DFT results

We ran r2SCAN-L on the In2SrI4(100) surface (C2/m) (12.2 Å film) (remark: doubtful: it includes the strain energy of another functional's geometry) and found that its surface formation energy is 0.05 J/m2.
We ran HSE06 hybrid DFT on the Al5Co(11-20) surface (P-3m1) (8.4 Å film) (remark: doubtful: it includes the strain energy of another functional's geometry) and found that its surface formation energy is 1.22 J/m2.
When the (100) surface of AuAgIn (P4/nmm) (8.9 Å film) is calculated with BEEF-vdW (remark: doubtful: it includes the strain energy of another functional's geometry), the surface formation energy is 0.65 J/m2.
When the MoTi5(001) surface (P-1) (19.8 Å film) is calculated with optPBE-vdW (remark: doubtful: it includes the strain energy of another functional's geometry), the surface formation energy is 1.86 J/m2.
We ran HSE12s on the (110) surface of MoRuAl (I4mm) (10.4 Å film) (remark: doubtful: it includes the strain energy of another functional's geometry) and found that its surface formation energy is 2.69 J/m2.
When the PtScMg(001) surface (Pnma) (4.1 Å film) is calculated with r2SCAN meta-GGA, the surface formation energy is 1.11 J/m2.
We ran SevenNet-l3i5 (machine-learned potential) on the ZnLaCa(100) surface (I4mm) (3.6 Å film) and found that its surface formation energy is 0.56 J/m2.
When the Ga4CuCo5(110) surface (P4/mmm) (8.0 Å film) is calculated with HSE06 hybrid DFT (remark: doubtful: it includes the strain energy of another functional's geometry), the surface formation energy is 0.69 J/m2.
We ran DFT (PBEsol) on the Pd3CoFe2(110) surface (P4/mmm) (3.7 Å film) and found that its surface formation energy is 2.10 J/m2.
We ran PET-MAD-S 1.6 (machine-learned potential) on the Zn2HgMg2Se5(100) surface (I-4m2) (8.3 Å film) and found that its surface formation energy is 0.42 J/m2.
When the Sn2Al3CoZr3(10-10) surface (P-62m) (6.0 Å film) is calculated with HSEsol (remark: doubtful: it includes the strain energy of another functional's geometry), the surface formation energy is 1.34 J/m2.
We ran HSE06 hybrid DFT on the InAuSc(11-20) surface (P-6m2) (4.7 Å film) (remark: doubtful: it includes the strain energy of another functional's geometry) and found that its surface formation energy is 1.10 J/m2.
We ran mBEEF on the V2HfCaO8(100) surface (I-4m2) (10.5 Å film) (remark: doubtful: it includes the strain energy of another functional's geometry) and found that its surface formation energy is 0.44 J/m2.
When the Zn2Au5(001) surface (C2/c) (11.0 Å film) is calculated with r2SCAN+SOC (remark: doubtful: it includes the strain energy of another functional's geometry), the surface formation energy is 0.93 J/m2.
When the (10-10) surface of HfZr2C3 (P-3m1) (11.4 Å film) is calculated with HSE06 hybrid DFT (remark: doubtful: it includes the strain energy of another functional's geometry), the surface formation energy is 4.07 J/m2.
When the UPS(100) surface (P4/nmm) (11.1 Å film) is calculated with LDA+SOC (remark: doubtful: it includes the strain energy of another functional's geometry), the surface formation energy is 1.58 J/m2.